Simulation summary

With rev-vdW-DF2, we obtain for the reaction SiHCl3* → SiHCl2* + Cl* on Si-terminated IrSi(011) (axes b < a < c) precovered with 7.6 Cl per nm² (supercell area of 1.57 nm²) (remark: the layer rearranges into a higher form than its reference, and a lower one may exist) a Si-Cl bond length in the transition state (breaking bond) of 2.30 Å, an imaginary frequency of the transition state (magnitude, rigid slab) of 148 1/cm, a net Bader charge of the adsorbate at the transition state of -0.15 e and a ZPE difference between transition state and initial state of -0.08 eV.